Calculated properties

A Se-for-Bi substitution (Se_Bi) in Bi2 O9 Si3 (P63/m, hexagonal) (1 in 4) was studied in r2SCAN, where its calculated largest energy gap near the Fermi level equals 3.204 eV and its calculated ε(lowest unoccupied) − ε(highest occupied) equals 0.000 eV.

In1 N8 Sc4 Y3 (P-4m2, tetragonal) was studied in vdW-DF-C09, where its calculated largest energy gap near the Fermi level equals 0.271 eV and its calculated ε(lowest unoccupied) − ε(highest occupied) equals 0.271 eV.

Within HSE06, a (110)-oriented film of Cu1 Ti4 Zn1 (about 10 Å thick, with Au for the outermost Cu) (remark: doubtful: the cells may be in different spin or electronic states, so their differences needn't come from the stated change) is found to have a work function Φ of 3.9 eV.

Within PBEsol, V substituting for Au in beta-Ti3Au (Pm-3n) (1 in 8) is found to have an electronic DOS in a window of about ±0.4 eV centered on the Fermi energy of 1.225 states/eV per atom.

A (101) slab of Ga1 K1 Po2 (I4/mcm, tetragonal) (8.2 Å film) was studied in PBEsol, where its electron affinity χ equals 3.4 eV.

Mo1 Si1 V2 (P42/mmc, tetragonal) was studied in vdW-DF3-opt2, where its electronic DOS in a window of about ±0.4 eV centered on the Fermi energy equals 0.825 states/eV per atom.

Hf2AlN (R-3m) was studied in SCAN+rVV10, where its electronic DOS in a window of about ±0.4 eV centered on the Fermi energy equals 0.338 states/eV per atom.

Al substituting for Si in B20 NiSi (P213) (1 in 16) was studied in r2SCAN+rVV10 (remark: doubtful: the average over energy may be far from the value at the Fermi level itself, and can even change the other way), where its electronic DOS in a window of about ±0.4 eV centered on the Fermi energy equals 0.302 states/eV per atom.

A (001) slab of Al6 Co1 Rh2 Ru3 (Immm, orthorhombic) (12.5 Å film) was studied in r2SCAN+rVV10, where its surface energy σ equals 2.7 J/m2.

Within r2SCAN, a Sn-for-As substitution (Sn_As) in As4 Be1 Ge2 Zn1 (I-42m, tetragonal) (1 in 16) is found to have a calculated ε(lowest unoccupied) − ε(highest occupied) of 0.000 eV.

Within r2SCAN-L, a Zr-for-Hf substitution (Zr_Hf) in Hf1 Pt1 Sr1 (P4/nmm, tetragonal) (1 in 8) (remark: doubtful: it includes the strain energy of another functional's geometry) is found to have a ΔE_sub of 0.0 eV.

Within HSE06, a (100) slab of Ga2 Rh2 Sr1 (P4/nmm, tetragonal) (6.5 Å film) is found to have an electronic DOS in a window of about ±0.2 eV centered on the Fermi energy of 0.357 states/eV per atom.

The (010) surface of CaPtGa2 (Cmcm) (15.1 Å film) was studied in rMS-RPBEl, where its electronic DOS in a window of about ±0.2 eV centered on the Fermi energy equals 0.528 states/eV per atom.

A (10-10) slab of D019 Fe3Ge (13.1 Å film) was studied in HSE06, where its calculated band gap equals 0.0 eV.

Neutral antisite Sr on the Pb sublattice (Sr_Pb) in Pb6 Sr1 Y1 (Fm-3m, cubic) (32-atom cell) was studied in LDA, where its electronic DOS in a window of about ±0.4 eV centered on the Fermi energy equals 0.465 states/eV per atom.

Within LDA, LiBa2CuP2 (P-6m2) (remark: doubtful: it includes the strain energy of another functional's geometry) is found to have a ΔH_f of -0.8 eV atom⁻¹.

Cd1 Te5 Zn4 (Cm, monoclinic) was studied in vdW-DF-cx, where its calculated E_g^dir equals 1.085 eV.

A (110)-oriented film of In1 Ta3 (about 7 Å thick, with Cd for the outermost In) was studied in PBEsol, where its work function Φ equals 4.8 eV.

Within r2SCAN, a Bi-for-Si substitution (Bi_Si) in Fe2 Si1 Zr1 (Fm-3m, cubic) (1 in 8) is found to have a calculated largest energy gap near the Fermi level of 0.452 eV and a calculated ε(lowest unoccupied) − ε(highest occupied) of 0.000 eV.

Within r2SCAN, Co2 Cu2 Ni1 (R-3m, rhombohedral) is found to have an average volume per atom of 11 A^3/atom.

Within HSE06+D3(BJ), a neutral Mo-on-Ta antisite (site 2 of 3) in Ta3MoS7Se (R3m) (36-atom cell) is found to have an electronic DOS in a window of about ±0.4 eV centered on the Fermi energy of 0.403 states/eV per atom.

A Na-for-Ta substitution (Na_Ta) in D022 TaAl3 (I4/mmm, tetragonal) (1 in 9) was studied in r2SCAN, where its ΔE_sub equals 2.7 eV.

A P-for-S substitution (P_S) (next to 1 Cu and 3 Sc) in Cu1 S8 Sc4 Y1 (R3m, rhombohedral) (1 in 16) was studied in WC (remark: doubtful: it includes the strain energy of another functional's geometry), where its ΔE_sub equals 2.8 eV.

Within WC, an Au-for-Pt substitution (Au_Pt) in Cu3Au-type Pt3Sn (16.7% Au) is found to have an electronic DOS in a window of about ±0.4 eV centered on the Fermi energy of 0.460 states/eV per atom.

Ba4 Ca1 Zn1 (P4/mmm, tetragonal) was studied in LDA, where its average volume per atom equals 40 A^3/atom.

PtSbSe (Pmn21) was studied in PBEsol, where its wavenumber of the lowest-lying optical phonon at the Brillouin zone centre (negative if imaginary) equals 66.67 cm^-1.

ScGeTaO6 (P42nm) was studied in PBEsol, where its ΔH_f equals -2.7 eV atom⁻¹.

A (001)-oriented film of Co1 Pt1 (about 7 Å thick) was studied in PBEsol+DMFT, where its largest paramagnetic-state d-shell local moment at long times equals 1.268 μ_B, its instantaneous d-shell moment (maximum over sites) equals 1.790 μ_B and its quasiparticle mass enhancement equals 3.042.

A (10-11) slab of Ga8 Mg1 Ni6 (R-3, rhombohedral) (11.2 Å film) was studied in r2SCAN+rVV10, where its work function Φ equals 4.6 eV.

An As-for-C substitution (As_C) (site 4 of 7) in C7 Ge1 Si7 Sn1 (R3m, rhombohedral) (3.57% As) was studied in r2SCAN, where its lattice parameter a equals 3.227 angstrom, its cell parameter along the c axis equals 65.34 angstrom, its ⟨d⟩ from the doped site to its 4 NNs equals 2.243 angstrom and its relative variation of the volume per atom equals 2.370 %.

Within r2SCAN+SOC, a (101) slab of Ga4 In1 Ir5 (P4/mmm, tetragonal) (11.8 Å film) (remark: doubtful: it includes the strain energy of another functional's geometry) is found to have a surface energy σ of 2.1 J/m2.

Within PBEsol, a (100) slab of Se2 Te3 Zn5 (Imm2, orthorhombic) (4.2 Å film) is found to have an electron affinity χ of 3.1 eV.